Simulation summary

MACE-MPA-0 (machine-learned potential) gives Pb1 Se2 Sn3 Te2 (space group #65) (remark: doubtful: the cell and its end members may not have kept one structure) an energy of mixing from PbSn3Te4 and PbSn3Se4 in the Cmmm structure of 34.60 meV/atom.